Computed values

HSE06 ΔSCF on r²SCAN+rVV10 geometries gives an O atom (in C9H21O3Ti; bonded to C and Ti, and to Hf of the surface; one of 2 alike) of the adsorbed product of the step O-H* + Ti(OiPr)4 → O-Ti(OiPr)3* + iPrOH on hydroxylated monoclinic HfO2(-111) surface (2.3 terminal OH/nm², 2.3 bridging OH/nm²) (θ = 0.76 nm⁻²) (remark: its lab check passed, but had no case like this; the product may have lower forms) an O 1s BE (vs. E_vac of the adsorbate-free surface, one-point calibration to experiment) of 536.48 eV and an O 1s binding energy shift relative to the substrate peak of 1.29 eV. B3LYP-D4/C-PCM gives the first transition state in the aqueous cleavage of the B-O bond of [B(OH)3-OSiH3]⁻ (a cluster model of borosilicate glass) by water (3 further explicit waters, in pure water, dissociative path; at this point: B-O breaks) a distance between the central B and the leaving O of 2.043 Å and an absolute value of the imaginary frequency of 261 1/cm.